[GGA-PBEsol] monoclinic As1 Bi4 I1 O4 [C2/m, No. 12], under uniaxial strain of -1.5% in the [001] direction: strain energy per atom = 1.192 meV/atom, uniaxial normal stress (compression negative) = -1.296 GPa
[r²SCAN] ZrTaTi6Si8 [Pmm2], at 12 GPa: cell parameter a = 3.589 angstrom, lattice constant b = 7.528 angstrom, cell length c = 8.252 angstrom, density ρ = 5.839 g cm⁻³, average nearest-neighbour interatomic distance = 2.591 angstrom, shortest Ti–neighbor distance in the first coordination shell = 2.550 angstrom